Computed values

formula	symmetry	case	theory	result
BiU2SbTe2	No. 115	superlattice with 1/1 periodicity	PBEsol+SOC	magnetic moment 0.71 μB per atom
AlScAg2O4	No. 13	superlattice with 2/2 periodicity	r²SCAN	formation energy -2.31 eV per atom